DFT results

Compound, Symmetry, Case, Method, Mean nearest-neighbour (NN) spacing [Å], Ru-site bond length averaged over the 12 nearest neighbours [Å]
Ru3PtPdNi, Pmm2, in the unit cell of Fe3PtPdNi, DFT-PBE, 2.551, 2.648